When RhLi3H6 in C2/m is calculated with vdW-DF2 (remark: doubtful: it includes the strain energy of another functional's geometry), the formation energy from the elements is -0.49 eV/atom. We ran HSE on Li2BaSiO4 in I-42m (-1% biaxial strain in the (100) plane) and found that its effective mass of electrons is 0.52 m₀. When chalcopyrite GaAgS2 in I-42d (+3% axial strain along [100] at fixed cross-section) is calculated with r²SCAN, the strain energy per atom is 5.033 meV atom⁻¹ and the axial stress under uniaxial loading (tensile positive) is 2.589 GPa. We ran PBEsol+DMFT on Mn3Fe2Co3 in Pmm2 and found that its largest long-lived d-shell local moment in the paramagnetic state is 0.807 μ_B, its instantaneous d-shell moment (maximum over sites) is 2.125 μ_B and its quasiparticle mass enhancement factor m*/mb is 1.698. We ran GGA-PBEsol on Cu2Co in P-3m1 (+3% (0001) biaxial strain, out-of-plane dimension fixed) and found that its DOS within ~0.2 eV of EF is 0.828 states/eV per atom, its mean carrier speed at the Fermi energy is 3.789 10⁵ m/s, its spin polarization P close to the Fermi level is -58.95 %, its maximum site-projected spin moment is 1.594 μ_B, its magnetocrystalline anisotropy K per atom (K > 0 for an easy axis) is 0.020 meV atom⁻¹ and its MCA energy density (+ easy axis, − easy plane) is 0.274 MJ/m³. We ran r2SCAN+D3(BJ) on Bi2Ge3O9 in P63/m and found that its direction-averaged hole mass mh (harmonic mean) is 1.466 m₀. We ran EAM (force field) on AuPt in R-3m and found that its atomic volume is 16.0 Å3/atom. We ran r²SCAN on Ba3Ta2CrO9 in P-3m1 (-1% uniaxial strain along [0001]) and found that its mean transverse strain ε_trans is 0.253 %.